Computed values

[HSE06] near-interfacial V_O defect with one S atom added, a-La₂O₃ on a-SiO₂, a-La₂O₃ side of interface 1, d = 1.8 Å (remark: one site in one model; a nearby site is lower; a lower state of another sort isn't counted; the defect moves or rebonds away from this site; includes a wider rearrangement of the stack; its depth differs with its charge; not checked against measurements): binding energy (positive if bound) relative to a free S atom (charge +1 before and after) = 5.11 eV
[HISS] near-interfacial V_O defect with one S atom added, a-Al₂O₃ on a-InGa₃Zn₂O₈, a-InGa₃Zn₂O₈ side of interface 1, d = 0.3 Å (remark: one site in one model; includes a wider rearrangement of the stack; a lower structure may be missing; the passivant doesn't stay bonded at the defect; an unsure charge correction; its depth differs with its charge; not checked against measurements): binding energy (positive if bound) relative to a free S atom (Fermi level at the VBM of amorphous InGa3Zn2O8) = 11.91 eV, binding energy (positive if bound) relative to a free S atom (Fermi level at mid-gap of amorphous InGa3Zn2O8) = 4.29 eV
[HISS] V_O–S complex near the a-SiO₂/a-InGaZnO₄ interface, model 2, a-InGaZnO₄ side of interface 2, d = 1.3 Å (remark: one site in one model; a lower structure may be missing; the passivant doesn't stay bonded at the defect; an unsure charge correction; its depth differs with its charge; not checked against measurements): binding energy (positive if bound) relative to a free S atom (Fermi level at the VBM of amorphous InGaZnO4) = 11.85 eV, binding energy (positive if bound) relative to a free S atom (Fermi level at mid-gap of amorphous InGaZnO4) = 4.74 eV
[HSE06] an O vacancy with added S near the interface of amorphous HfO2 on amorphous InGaZnO4, 0.0 Å into the amorphous HfO2 from interface 1 (remark: one site in one model; includes a wider rearrangement of the stack; not checked against measurements): binding energy (positive if bound) relative to a free S atom (charge +1 before and after) = 4.04 eV, binding energy (positive if bound) relative to a free S atom (charge 0 before and after) = 4.78 eV
[HSE06] near-interface V_O–S complex for SiO₂ on Si₀.₅Ge₀.₅(001) pseudomorphically strained to Si, 0.3 Å deep in Si₀.₅Ge₀.₅, measured from interface 1 (remark: one site in one model; not checked against measurements): binding energy (positive if bound) relative to a free S atom (charge 0 before and after) = 4.73 eV, binding energy (positive if bound) relative to a free S atom (Fermi level at the VBM of Si0.5Ge0.5) = 4.73 eV, binding energy (positive if bound) relative to a free S atom (Fermi level at mid-gap of Si0.5Ge0.5) = 4.73 eV, binding energy (positive if bound) relative to a free S atom (Fermi level at the CBM of Si0.5Ge0.5) = 4.73 eV
[HISS] a Si dangling bond (backed by two Si and one O) with added S near the interface of HfO2/SiO2 on Si(001), 0.6 Å into the Si from interface 1, the upper (001) face of Si against SiO2 (remark: one site in one model; the site was built around H, so may be tight; a lower structure may be missing; the passivant also bonds to other atoms; a nearby site is lower; a lower state of another sort isn't counted; not checked against measurements): binding energy (positive if bound) relative to a free S atom (charge +1 before and after) = 2.64 eV